compound, symmetry, functional, enthalpy of formation [eV atom⁻¹]
IrBa3NaO6, "R-3c, rhombohedral", r2SCAN, -2.2